Simulation summary

Crystal & Symmetry & Case & Functional & Result \\
\hline
NaNd3GeS7 & P63 & (11-20) surface, ending in Nd over S & DFT-r2SCAN & surface energy 0.9 J/m2 \\
HgCd$_{3}$Se$_{4}$ & P$\bar{4}$3m, no. 215 & neutral cadmium vacancy, Cd-rich growth conditions & r2SCAN+rVV10 & total magnetic moment change ΔM 0.0 μB \\
TaMn$_{2}$B$_{4}$(112) & Immm, no. 71 & terminated by B over MnB & DFT-r2SCAN & half the trace of the surface stress tensor (tensile positive) 3.5 N/m \\
Ca$_{2}$CrVO$_{7}$(20$\bar{1}$) & Cm, no. 8 & terminated by O over 2 O, from the bulk band edges & r2SCAN+U & E$_{vac}$ − E$_{CBM}$ 5.4 eV \\
diamond-cubic Ge & - & substitutional gallium dopant, growth conditions giving the lowest defect formation energy & r2SCAN with HSE06 band edges & formation energy ΔE$_{f}$ with the Fermi level at the center of the bandgap -0.20 eV \\
HfTiO$_{4}$ & P$\bar{1}$, no. 2 & titanium vacancy, growth conditions giving the lowest defect formation energy & r2SCAN with HSE06 band edges & E$_{f}$(q = +1, E$_{F}$ = E$_{VBM}$) 5.29 eV; E$_{f}$(q = -1, E$_{F}$ = E$_{VBM}$) 8.21 eV; E$_{f}$(q = -2, E$_{F}$ = E$_{VBM}$) 10.11 eV; E$_{f}$(q = -3, E$_{F}$ = E$_{VBM}$) 12.41 eV; E$_{f}$(q = -4, E$_{F}$ = E$_{VBM}$) 14.40 eV \\
HgCdTe2 & R3m & (10-14) surface, ending in half a plane of HgCd over 2 Te, from the bulk band edges & r2SCAN+rVV10 & E$_{vac}$ − E$_{CBM}$ 4.9 eV \\
cubic Sc$_{2}$O$_{3}$ & Ia$\bar{3}$, no. 206 & nitrogen dopant on an oxygen site paired with the oxygen vacancy & DFT-HSE06 & binding energy E$_{b}$ (energy cost of separating the pair) for N$_{O}$[2+] + V$_{O}$[2+] ⇌ (N$_{O}$-V$_{O}$)[4+] -0.53 eV; binding energy E$_{b}$ (energy cost of separating the pair) for N$_{O}$[0] + V$_{O}$[2+] ⇌ (N$_{O}$-V$_{O}$)[2+] 0.29 eV; binding energy E$_{b}$ (energy cost of separating the pair) for N$_{O}$[-] + V$_{O}$[2+] ⇌ (N$_{O}$-V$_{O}$)[+] 0.84 eV; binding energy E$_{b}$ (energy cost of separating the pair) for N$_{O}$[-] + V$_{O}$[+] ⇌ (N$_{O}$-V$_{O}$)[0] 0.41 eV; binding energy E$_{b}$ (energy cost of separating the pair) for N$_{O}$[-] + V$_{O}$[0] ⇌ (N$_{O}$-V$_{O}$)[-] 0.07 eV \\